DFT results

formula & system & theory & remark & work of cleaving inside the TiSi$_{2}$, leaving its interfacial layer attached [J m⁻²] \\
\hline
the coincidence interface of C54 TiSi2(001) with Ta-terminated WC-type TaN(0001) & matched at 7:19 surface cells, rotated by 4.2°, TaN strained by -1.2% and -1.8%, with a the shortest axis and c the longest & r²SCAN & not checked against measurements; an idealized interface & 2.88 \\